## amorphous SiO2 surface with an OH density of 4.1 nm⁻², inhibitor layer of HCOOH (bound by HCOOH + OH* → CHO2* + H2O), 1.45 nm² periodic slab model
ωB97M-V//r²SCAN+rVV10 results
remark: r2SCAN+rVV10 missed its lab check on layers' densities and losses; one patch of a glass that a learned potential made; the full layer is unfavourable at 200 °C and 100 Pa; the slab has a lower form
saturation coverage (until sites run out or further molecules gain over 0.6 eV less than the first): 4.1 molecules per nm²

## clean (0001) surface of ruthenium, inhibitor layer of trimethoxy(propyl)silane (bound by Si(nPr)(OMe)3 → SiC6H15O3* + ½ H2), 1.57 nm² periodic slab model
RPBE//r²SCAN+rVV10 results
remark: r2SCAN+rVV10 missed its lab check on layers' densities and losses
saturation coverage (until sites run out or further molecules gain over 1.1 eV less than the first): 1.9 molecules per nm²

## clean (110) surface of molybdenum, inhibitor layer of p-toluidine (bound by toluidine → C7H8N* + ½ H2), 1.54 nm² periodic slab model
r²SCAN+rVV10 results
remark: this method missed its lab check on layers' densities and losses
saturation coverage (until sites run out or further molecules gain over 2.0 eV less than the first): 2.0 molecules per nm²

## amorphous HfO2 surface with an OH density of 6.7 nm⁻², inhibitor layer of 2,2,6,6-tetramethyl-3,5-heptanedione (enol) (bound by Hthd + OH* → C11H19O2* + H2O), 1.19 nm² periodic slab model
HSE06-D3(BJ)//r²SCAN+rVV10 results
remark: r2SCAN+rVV10 missed its lab check on layers' densities and losses; one patch of a glass that a learned potential made
saturation coverage (until sites run out or further molecules gain over 1.1 eV less than the first): 1.7 molecules per nm²